DFT results

- Al₅Ta in P6₃22: PBE D_calc 5.354 g/cm3, nearest-neighbor distance averaged over all atoms 2.802 Å, cell parameter a 5.009 Å, lattice parameter c 9.018 Å, mean Ta-site bond distance (CN = 12) 2.845 Å
- PtCoCuAl in P4mm, on the lattice of TiCoCuAl: PBE c-axis Drude plasma frequency 4.569 eV, direction-averaged ρλ 9.735 10⁻¹⁶ Ω m², basal-plane resistivity scaling figure of merit (ρ0λ) 8.152 10⁻¹⁶ Ω m², ρ0λ along c 15.92 10⁻¹⁶ Ω m²
- Sr₂BaO₃ in P-3m1, P-3m1 ordering, 33% unlike pairs: PBEsol average volume per atom 18 Å³ per atom
- Sn₂GePb in Pm: WC ΔHf 0.2 eV/atom